## Hf(MeCp)2Me(OMe) adsorbed on α-cristobalite SiO2(101) with 4.9 single silanols per nm², undissociated, 0.61 molecules/nm²
r2SCAN+rVV10 results
remark: this method missed its lab check
adsorption energy (negative if bound): -1.14 eV

## benzotriazole adsorbed on Si(100)-(2×1), with one H on each dimer atom, undissociated, 0.85 molecules/nm²
ωB97M-V//r2SCAN+rVV10 results
remark: not checked against measurements
adsorption energy (negative if bound): -0.49 eV